At the WC level, I substituting for Se in Cu2CdSiS2Se2 [Fmm2] (1 in 8) shows a calculated largest gap near EF of 0.544 eV and a calculated HOMO-LUMO gap of 0.000 eV.